[hybrid DFT (HSE06)] stannite CZGeSe, Cr replacing Cu (CrCu), 1 of 8 replaced (remark: doubtful): total spin moment per cell = 4.998 μ_B, max. atomic spin moment m_s = 4.020 μ_B
[HSE12s] Co3Si, (100)-cut slab, around 8 angstroms thick, outermost cobalt swapped out for nickel: magnetic moment = 1.02 μ_B/atom